Computed values

adsorbed Si$_{2}$H$_{6}$ → adsorbed SiH$_{3}$SiH$_{2}$ + adsorbed H on Ni/Si-terminated NiSi(111) bearing 0.6 iPr-dad ligands per nm², 1.54 nm² cell, iPr-dad: 1,4-diisopropyl-1,4-diazabutadiene
functional: rev-vdW-DF2
Si-H distance in the transition state (breaking bond): 1.98 Å
magnitude of the transition state's imaginary frequency (rigid slab): 502 cm-1
net Bader charge on the adsorbate in the transition state: -0.09 e
zero-point correction to the forward barrier: -0.05 eV

the reaction SiHCl3* → SiCl3* + H* on Si-terminated Mo3Si(110) precovered with 8.9 C per nm², 1.35 nm² cell
functional: rev-vdW-DF2
remark: the surface itself rearranges; may include a further rebuilding of the surface
Si-H distance in the transition state (breaking bond): 1.75 Å
magnitude of the transition state's imaginary frequency (rigid slab): 101 cm-1
net Bader charge on the adsorbate in the transition state: -0.49 e
zero-point correction to the forward barrier: -0.10 eV

adsorbed Si$_{3}$H$_{8}$ → adsorbed SiH$_{3}$SiH$_{2}$SiH$_{2}$ + adsorbed H on Co/Si-terminated CoSi(100) bearing 0.6 iPr-dad ligands per nm², 1.56 nm² cell, iPr-dad: 1,4-diisopropyl-1,4-diazabutadiene
functional: rev-vdW-DF2
Si-H distance in the transition state (breaking bond): 2.65 Å
magnitude of the transition state's imaginary frequency (rigid slab): 354 cm-1
net Bader charge on the adsorbate in the transition state: -0.13 e
zero-point correction to the forward barrier: -0.08 eV

elementary step cyclo[CH(SiH)CHCHCHCH]* → cyclo[CH(Si)CHCHCHCH]* + H* on Si-terminated HfSi (210), axes b < c < a
functional: rev-vdW-DF2
Si-H distance in the transition state (breaking bond): 2.27 Å
magnitude of the transition state's imaginary frequency (rigid slab): 742 cm-1
net Bader charge on the adsorbate in the transition state: -0.82 e
zero-point correction to the forward barrier: -0.07 eV

SiH$_{4}$* scission to SiH$_{3}$* + H* on Si-terminated IrSi (011) (axis convention b < a < c) precovered by 8.9 Cl nm⁻², 1.57 nm² cell
functional: rev-vdW-DF2
Si-H distance in the transition state (breaking bond): 1.67 Å
magnitude of the transition state's imaginary frequency (rigid slab): 128 cm-1
net Bader charge on the adsorbate in the transition state: 0.18 e
zero-point correction to the forward barrier: 0.02 eV

the reaction SiH2I2* → SiHI2* + H* on Si-terminated tetragonal WSi2(112) precovered with 4.8 CH3 per nm², 1.24 nm² cell
functional: rev-vdW-DF2
remark: the surface itself rearranges; the layer rearranges into a higher form than its reference, and a lower one may exist
Si-H distance in the transition state (breaking bond): 1.71 Å
magnitude of the transition state's imaginary frequency (rigid slab): 319 cm-1
net Bader charge on the adsorbate in the transition state: -0.35 e
zero-point correction to the forward barrier: -0.12 eV

SiH$_{3}$N(CH$_{3}$)$_{2}$* → SiH$_{2}$N(CH$_{3}$)$_{2}$* + H* on F-precovered, Si-terminated TaSi$_{2}$(10$\bar{1}$2) (15.7 F/nm²), 1.53 nm² cell
functional: rev-vdW-DF2
remark: the layer has a lower arrangement that the search missed; the barrier may be too high, as the path starts above the reactants' lowest state; the surface itself rearranges; counts from the reactant's rearranged layer; the top may be too high, as its layer is in a higher form than the reactant's; the search may have missed a lower arrangement of the layer; may include a further rebuilding of the surface
Si-H distance in the transition state (breaking bond): 2.21 Å
magnitude of the transition state's imaginary frequency (rigid slab): 289 cm-1
net Bader charge on the adsorbate in the transition state: 0.26 e
zero-point correction to the forward barrier: -0.05 eV

H transfer from adsorbed SiHF$_{2}$ to the Mo/Si-terminated tetragonal MoSi$_{2}$(110) surface to give SiF$_{2}$* and H*
functional: rev-vdW-DF2
remark: the saddle has no imaginary mode on a rigid slab; the saddle is mainly another motion than the bond's breaking
Si-H distance in the transition state (breaking bond): 2.52 Å
net Bader charge on the adsorbate in the transition state: -0.48 e
zero-point correction to the forward barrier: -0.05 eV

the reaction SiHCl3* → SiCl3* + H* on Si-terminated C54-TiSi2(111) precovered with 5.9 I per nm², 1.36 nm² cell
functional: rev-vdW-DF2
remark: the layer has a lower arrangement that the search missed; the barrier may be too high, as the path starts above the reactants' lowest state; the surface itself rearranges; the layer rearranges into a higher form than its reference, and a lower one may exist
Si-H distance in the transition state (breaking bond): 1.60 Å
magnitude of the transition state's imaginary frequency (rigid slab): 103 cm-1
net Bader charge on the adsorbate in the transition state: -0.32 e
zero-point correction to the forward barrier: -0.05 eV

SiHCl$_{3}$* scission to SiCl$_{3}$* + H* on Si-terminated PtSi (011) (axis convention b < a < c) precovered by 5.1 F nm⁻², 1.58 nm² cell
functional: rev-vdW-DF2
Si-H distance in the transition state (breaking bond): 1.77 Å
magnitude of the transition state's imaginary frequency (rigid slab): 146 cm-1
net Bader charge on the adsorbate in the transition state: 0.19 e
zero-point correction to the forward barrier: -0.05 eV

H elimination from adsorbed SiH$_{3}$Cl to adsorbed SiH$_{2}$Cl on Si-terminated CoSi$_{2}$(111) carrying 4.0 Cp/nm², 1.49 nm² cell
functional: rev-vdW-DF2
remark: the layer has a lower arrangement that the search missed; the saddle has no imaginary mode on a rigid slab; the surface itself rearranges; the layer rearranges into a lower form than its reference; DFT didn't follow the whole path; the saddle is mainly another motion than the bond's breaking
Si-H distance in the transition state (breaking bond): 1.91 Å
net Bader charge on the adsorbate in the transition state: -0.48 e
zero-point correction to the forward barrier: -0.01 eV